Computed values

BNb<sub>5</sub>Si<sub>3</sub> in #193; phonons alone in r²SCAN, at 300 K; electron λ<sub>mfp</sub> (300 K, r2SCAN, any SOC correction applied) 4.4 nm; resistivity due to phonon scattering at 300 K, calculated with the r2SCAN functional and any correction for spin-orbit interaction 39.89 uOhm cm
δ′-NTi<sub>2</sub>; phonons alone in r²SCAN, at 300 K; electron λ<sub>mfp</sub> (300 K, r2SCAN, any SOC correction applied) 5.2 nm; phonon-limited electrical resistivity at 300 K 38.29 uOhm cm
HfNZr<sub>2</sub> in #36; the Boltzmann equation for a metal (on r²SCAN's electron-phonon coupling, with PBEsol's spin-orbit correction); electron λ<sub>mfp</sub> (300 K, r2SCAN, any SOC correction applied) 3.9 nm; phonon-limited electrical resistivity at 300 K 64.90 uOhm cm; r2SCAN resistivity of a square wire of width 8 nm at 300 K, including any spin-orbit correction 49.6 uOhm cm; Drude momentum relaxation time of electrons at 300 K in r2SCAN, with any spin-orbit coupling correction included 12.4 fs; ρ<sub>max</sub>/ρ<sub>min</sub> over directions (r2SCAN, SOC-corrected where applicable) 3.72; r2SCAN electron-phonon resistivity at 300 K in the lowest-resistivity direction, including any SOC correction 39.10 uOhm cm
Mg2Ag5 in C2/c; phonons alone in r²SCAN, at 300 K; electron λ<sub>mfp</sub> (300 K, r2SCAN, any SOC correction applied) 26.1 nm; resistivity due to phonon scattering at 300 K, calculated with the r2SCAN functional and any correction for spin-orbit interaction 4.65 uOhm cm
Th<sub>2</sub>Tl in #140; the Boltzmann equation for a metal (on r²SCAN's electron-phonon coupling, with PBEsol's spin-orbit correction); electron λ<sub>mfp</sub> (300 K, r2SCAN, any SOC correction applied) 4.2 nm; resistivity due to phonon scattering at 300 K, calculated with the r2SCAN functional and any correction for spin-orbit interaction 59.93 uOhm cm; r2SCAN resistivity of a square wire of width 8 nm at 300 K, including any spin-orbit correction 58.8 uOhm cm; Drude momentum relaxation time of electrons at 300 K in r2SCAN, with any spin-orbit coupling correction included 10.7 fs; resistivity anisotropy ρ<sub>max</sub>/ρ<sub>min</sub> 1.80; intrinsic (phonon-limited) resistivity along the easy transport direction at 300 K 42.12 uOhm cm
Lu<sub>2</sub>N<sub>2</sub>Zr in #71; the Boltzmann equation for a metal (on r²SCAN's electron-phonon coupling, with PBEsol's spin-orbit correction); electron λ<sub>mfp</sub> (300 K, r2SCAN, any SOC correction applied) 4.4 nm; resistivity due to phonon scattering at 300 K, calculated with the r2SCAN functional and any correction for spin-orbit interaction 33.93 uOhm cm; r2SCAN resistivity of a square wire of width 8 nm at 300 K, including any spin-orbit correction 33.3 uOhm cm; Drude momentum relaxation time of electrons at 300 K in r2SCAN, with any spin-orbit coupling correction included 8.4 fs; ρ<sub>max</sub>/ρ<sub>min</sub> over directions (r2SCAN, SOC-corrected where applicable) 3.97; r2SCAN electron-phonon resistivity at 300 K in the lowest-resistivity direction, including any SOC correction 24.13 uOhm cm
Ta5Sb4 in I4/m; the Boltzmann equation for a metal (on r²SCAN's electron-phonon coupling, with PBEsol's spin-orbit correction); electron λ<sub>mfp</sub> (300 K, r2SCAN, any SOC correction applied) 5.4 nm; phonon-limited electrical resistivity at 300 K 62.83 uOhm cm; r2SCAN resistivity of a square wire of width 8 nm at 300 K, including any spin-orbit correction 73.3 uOhm cm; Drude momentum relaxation time of electrons at 300 K in r2SCAN, with any spin-orbit coupling correction included 13.2 fs; ρ<sub>max</sub>/ρ<sub>min</sub> over directions (r2SCAN, SOC-corrected where applicable) 1.57; r2SCAN electron-phonon resistivity at 300 K in the lowest-resistivity direction, including any SOC correction 47.65 uOhm cm
Ba<sub>3</sub>Cd<sub>5</sub> in #194; phonons alone in r²SCAN, at 300 K; electron λ<sub>mfp</sub> (300 K, r2SCAN, any SOC correction applied) 2.5 nm; resistivity due to phonon scattering at 300 K, calculated with the r2SCAN functional and any correction for spin-orbit interaction 88.17 uOhm cm